First-principles data

crystal  space group  system  functional  remark  result
NbSi2  P6222  B migration by the interstitial mechanism  DFT (r2SCAN)  not checked against measurements  migration energy for three-dimensional diffusion excluding zero-point energy 2.48 eV; ZPE-corrected migration barrier for 3D diffusion 2.46 eV
platinum dialuminide (PtAl2)  Fm-3m, cubic  P hopping between interstitial positions, at the energy minimum P displaces one Pt atom and sits on its lattice site  RPBE on rescaled r2SCAN geometries  not checked against measurements; the lowest interstitial has a host atom off its site, which may take a high barrier to reach; in the undisturbed crystal it would dissolve less, bind to vacancies much more strongly and perhaps move faster; reaching this path from the most stable site may cost more  migration energy for three-dimensional diffusion excluding zero-point energy 1.88 eV; 3D diffusion barrier with r2SCAN zero-point correction 1.88 eV
IrO2  P42/mnm  Cl migration by the interstitial mechanism, at rest Cl takes a site of O and pushes that atom out  DFT (r2SCAN)  not checked against measurements; an unconverged hop may be higher; a lower path may have been missed; reaching this path from the most stable site may cost more  migration energy for three-dimensional diffusion excluding zero-point energy 1.01 eV; ZPE-corrected migration barrier for 3D diffusion 1.01 eV